Simulation summary

amorphous InGaZnO4, O atom (bonded to 2 In and 1 Ga; 3.86 Å from the defect) at interstitial H (charge +1; as a hydroxyl; nearest metals In at 2.3 Å, Ga at 2.4 Å, In at 2.5 Å, Ga at 2.6 Å and Ga at 2.9 Å) / LAK on r2SCAN geometries (remark: such values missed their lab check; a learned potential made the glass) / quadrupole coupling C_Q of ¹⁷O 4.63 MHz